Simulation summary

TiTlAuAg₂S₄ [P4̄2m, #111] by DFT (r2SCAN) => mean electronic relative permittivity 6.326, long-wavelength refractive index (mean over directions) 2.515